DFT results

DFT-r2SCAN predicts that NbMn4Ru (No. 216) has a quadrupole coupling size (Mn) of 26.3 MHz, a highest NQR line (Mn) of 7.71 MHz, a field gradient Vzz (Ru) of -0.96 ×10²¹ V/m², a field gradient's asymmetry (Ru) of 0.00, a quadrupole coupling size (Ru) of 10.7 MHz and a highest NQR line (Ru) of 3.22 MHz.